DFT results

With DFT (PBEsol), we obtain for a (001) slab of Mn<sub>2</sub>CoO<sub>3</sub> (manganese cobalt oxide) (Immm, no. 71) (4.5 Å thin film) a maximum local spin moment of 3.835 μB.